compound; symmetry; case; method; remark; result
Hf4SnGe; P4/mcc; -; HSE; -; mean density of states in a window of roughly ±0.4 eV centred on EF 0.327 states/eV per atom
CaGa2O4; Fd-3m; neutral Ga vacancy, 28-atom cell, from the pure elements; DFT-LDA; doubtful: it includes the strain energy of another functional's geometry; ΔEf 9.6 eV